According to r2SCAN, N$_\text{i}$ in L12 Ni$_3$Ge has a binding energy of one added N atom of -1.42 eV, a volume that one added N atom takes up of 9.9 Å³ and a change of the cell's net moment with one N atom added of -1.53 μB.